First-principles data

orthorhombic titanium disilicide [Fddd], carbon trapped by the silicon vacancy, C next to 3 Si and 1 Ti | r2SCAN (remark: not checked against measurements) | vacancy trapping energy of interstitial carbon neglecting zero-point energy (positive when trapping is favorable) 1.49 eV | interstitial C–vacancy binding energy including zero-point energy (positive = attractive) 1.49 eV
cubic scandium trialuminide [Pm-3m], carbon trapped by the aluminum vacancy, C next to 3 Al and 2 Sc | PBEsol on rescaled r2SCAN geometries (remark: not checked against measurements) | vacancy trapping energy of interstitial carbon neglecting zero-point energy (positive when trapping is favorable) 0.07 eV | energy released when the vacancy captures an interstitial C atom (positive if exothermic, with r²SCAN zero-point correction) 0.07 eV